Computed values

A Sb substitutional on Te (SbTe) in sphalerite-type TeZn (1 in every 16 substituted) was studied in MACE-MPA-0 (machine-learned potential), where its energy of substitution equals 1.25 eV. Within DFT (PBEsol), an As substitutional on Te (AsTe) (next to 3 Cd and 1 Mg) in Cd5MgSe3Te3 (P3m1) (1 in every 9 substituted) is found to have an energy of substitution of 1.40 eV. Within DFT (PBE), a Hf substitutional on Y (HfY) in C4KY (C2/m) (1 in every 6 substituted) is found to have an energy of substitution of 1.22 eV. Within DFT (r2SCAN), a B substitutional on N (BN) in rock-salt HfN (1 in every 16 substituted) (remark: doubtful) is found to have an energy of substitution of 1.52 eV. An Al substitutional on Hg (AlHg) (site 1 of 2) in ordered Mg0.2Hg0.8Te (F222) (1 in every 12 substituted) was studied in PET-OMAD-S (machine-learned potential), where its energy of substitution equals -0.52 eV. Within AM05, a Fe substitutional on Co (FeCo) (site 4 of 4) in ordered CoGe0.125Si0.875 (R3) (1 in every 16 substituted) (remark: doubtful: it includes the strain energy of another functional's geometry) is found to have an energy of substitution of 0.31 eV. Within MACE-MPA-0+D3(BJ) (machine-learned potential), C substituting for B (next to 5 B and 1 P) in B6P (R-3m) (1 in 24) is found to have an energy of substitution of 1.82 eV. A Sb substitutional on Ge (SbGe) in Ca3GeO (Imma) (1 in every 6 substituted) was studied in PET-OMat-S (machine-learned potential), where its energy of substitution equals -0.68 eV. An O substitutional on N (ON) (site 2 of 6) in AlGa3In2N6 (P3m1) (1 in every 18 substituted) was studied in r2SCAN+D4 (remark: doubtful), where its energy of substitution equals -1.48 eV. A Pb substitutional on Ga (PbGa) in ordered In0.5Ga0.25Al0.25As (R3m) (1 in every 4 substituted) was studied in DFT (LDA) (remark: doubtful: it includes the strain energy of another functional's geometry), where its energy of substitution equals 1.22 eV. A N substitutional on O (NO) (3-fold site) in ordered Sn0.5Si0.5O2 (Cmmm) (1 in every 16 substituted) was studied in DFT (PBE), where its energy of substitution equals 4.47 eV. Within DFT (PBE), Cl substituting for C (site 2 of 2) in Hf4C3N (R-3m) (1 in 12) (remark: doubtful) is found to have an energy of substitution of 1.89 eV. Nb substituting for Ta (next to 7 Ge and 3 Si) in Ta3Ge5Si (C2) (1 in 9) was studied in rev-vdW-DF2 (remark: doubtful: it includes the strain energy of another functional's geometry), where its energy of substitution equals -0.36 eV. A Sb substitutional on Sn (SbSn) (next to 4 Ge) in Ge3SiSn2 (P3m1) (1 in every 8 substituted) was studied in PET-OMat-S (machine-learned potential), where its energy of substitution equals 0.30 eV. A N substitutional on C (NC) (next to 3 Cr and 3 Mo) in C3CrMoTa (P3m1) (+1% biaxial strain in the (0001) plane, 1/12 doping) was studied in PET-OMat-S (machine-learned potential), where its energy of substitution equals -1.08 eV. An In substitutional on Sn (InSn) (site 1 of 2) in ordered SnSi1.5Ge1.5C (P1) (1 in every 6 substituted) was studied in r2SCAN+SOC (remark: doubtful: it includes the strain energy of another functional's geometry), where its energy of substitution equals -0.18 eV. A Ga substitutional on Si (GaSi) in C3GeSi4 (P-43m) (1 in every 32 substituted) was studied in DFT (r2SCAN), where its energy of substitution equals 0.91 eV. Within DFT (LDA), an As substitutional on Se (AsSe) in HfS3SeSn (P3m1) (1 in every 4 substituted) (remark: doubtful: it includes the strain energy of another functional's geometry) is found to have an energy of substitution of 2.12 eV. A substitutional Pt dopant (PtAg) in face-centered cubic Ag (1 in every 27 substituted) was studied in DFT (PBEsol) (remark: doubtful), where its energy of substitution equals -0.21 eV. Ti substituting for Hf in HfTa4C5 (R-3m) (1 in 4) was studied in r2SCAN+D3(BJ) (remark: doubtful: it includes the strain energy of another functional's geometry), where its energy of substitution equals 0.22 eV. Within DFT (PBEsol), Mn substituting for Cr in WCrSi4 (C2/m) (1 in 6) is found to have an energy of substitution of 0.21 eV. Sb substituting for Cu in CuZnS2 (P3m1) (under +2% of biaxial strain in the (0001) plane, 1 in 9) was studied in DFT (PBE) (remark: doubtful: it includes the strain energy of another functional's geometry), where its energy of substitution equals -0.37 eV. Within PET-OMat-S (machine-learned potential), C substituting for N (next to 2 Al and 2 Ga) in GaAl2N3 (Cmc21) (1 in 18) is found to have an energy of substitution of 3.72 eV. A Sb substitutional on S (SbS) (site 2 of 3) in ordered SnS1.5Se0.5 (Imm2) (1 in every 12 substituted) was studied in PET-OMat-S (machine-learned potential), where its energy of substitution equals 1.51 eV.